Formula; Space group; Case; Method; Remark; Result
SiF4; I-43m; at a pressure of 6 GPa; LDA; without LO-TO splitting; highest optical phonon frequency at Γ 980 cm⁻¹
BaSbAs; P3m1; -; r2SCAN; doubtful; "mean magnitude of the group velocity on the Fermi surface 6.522 10⁵ m/s; ρλ product along [001] 237.9 10⁻¹⁶ Ω m²"